Computed values

| Formula | Space group | System | Method | Remark | Result |
|---|---|---|---|---|---|
| In3AlAs2Sb2 | P-4m2 | - | GW (G0W0 from r2SCAN) | - | computed smallest valence-to-conduction band gap at the same k-point 0.637 eV |
| BeHg3S4 | No. 215 | - | rSCAN | - | computed smallest valence-to-conduction band gap at the same k-point 0.997 eV |
| CH4N2Se | P4/nmm | at 0.5 GPa | GW (G0W0 from r2SCAN) | - | computed smallest valence-to-conduction band gap at the same k-point 6.440 eV |
| WMoS3Se | - | nanosheet, ε_yy = +2%, other strain components zero, y in-plane and ⊥ shortest lattice vector | HISS | - | computed smallest valence-to-conduction band gap at the same k-point 2.088 eV; E_strain 5.510 meV per atom; uniaxial stress (tension positive) 2.969 N/m |
| Ga3Al4P6Sb | R3m | - | HSE06 | - | computed smallest valence-to-conduction band gap at the same k-point 0.825 eV |
| Hf4ZrS10 | No. 12 | - | GW (G0W0 from PBEsol) | - | computed smallest valence-to-conduction band gap at the same k-point 1.838 eV |
| Y2Ge2O7 | P43212 | - | HSE06 | - | computed smallest valence-to-conduction band gap at the same k-point 5.840 eV |
| SnSi4 | No. 119 | - | PBEsol | doubtful: the gap is so narrow that the bands may be crossed or inverted | computed smallest valence-to-conduction band gap at the same k-point 0.107 eV |
| Cd3HgZn4Se8 | R3m | at 6 GPa | HSE06 | - | computed smallest valence-to-conduction band gap at the same k-point 1.288 eV |
| B4P3As | No. 156 | sheared by +1.2% between the [11-20] and [1-100] axes | GW (G0W0 from r2SCAN) | - | computed smallest valence-to-conduction band gap at the same k-point 3.323 eV |
| LaAuTe2 | No. 166 | - | HISS | - | computed smallest valence-to-conduction band gap at the same k-point 2.210 eV |
| C10H18Br2N4S2Sn | P-1 | at 1.5 GPa | r2SCAN+D3(BJ) | - | computed smallest valence-to-conduction band gap at the same k-point 3.786 eV |
| Pb5Sn2S7 | No. 71 | constrained to the Pb5Sn2Se7 lattice | LDA | - | computed smallest valence-to-conduction band gap at the same k-point 0.285 eV |
| GeF4 | I-43m | at 3 GPa | AK13 | - | computed smallest valence-to-conduction band gap at the same k-point 7.573 eV |
| Yb4As2O | I4/mmm | - | r2SCAN | 4f levels left out | computed smallest valence-to-conduction band gap at the same k-point 1.458 eV |
| Ge3PO4F3 | No. 1 | - | GW (G0W0 from HSE06) | - | computed smallest valence-to-conduction band gap at the same k-point 7.240 eV |
| LaScAl2O6 | No. 44 | -0.8% (001) biaxial strain | vdW-DF | - | computed smallest valence-to-conduction band gap at the same k-point 3.660 eV |
| C2H4Sb4 | No. 9 | - | HSE06+D3 | - | computed smallest valence-to-conduction band gap at the same k-point 1.829 eV |
| LiCdI3 | C2/m | - | r2SCAN+D3(BJ) | - | computed smallest valence-to-conduction band gap at the same k-point 3.042 eV |
| caesium lithium tungstate (CsLiWO4) | No. 82 | - | WC | - | computed smallest valence-to-conduction band gap at the same k-point 4.969 eV |
| SnPt2S3Se3 | No. 156 | - | rev-vdW-DF2 | - | computed smallest valence-to-conduction band gap at the same k-point 0.752 eV |
| HgPbSe2 | No. 115 | - | r2SCAN | - | computed smallest valence-to-conduction band gap at the same k-point 0.808 eV |
| ScGaN2 | No. 8 | constrained to the ScAlN2 lattice | B3LYP | - | computed smallest valence-to-conduction band gap at the same k-point 2.400 eV |
| NaRa2ReO6 | No. 225 | - | r2SCAN | - | computed smallest valence-to-conduction band gap at the same k-point 2.282 eV |